DFT results

With r2SCAN meta-GGA, we obtain for Mg2CuGa3 (Pmm2) an elastic stiffness C11 of 62.0 GPa, an elastic stiffness C12 of 52.5 GPa, an elastic stiffness C13 of 38.4 GPa, an elastic stiffness C22 of 131 GPa, an elastic stiffness C23 of 61.8 GPa and an elastic stiffness C33 of 143 GPa.

Calculations on Li2C2N8·2H2O (P-1) with r2SCAN+rVV10 yield an elastic stiffness C45 of -0.9 GPa, an elastic stiffness C46 of -3.5 GPa and an elastic stiffness C56 of -1.7 GPa.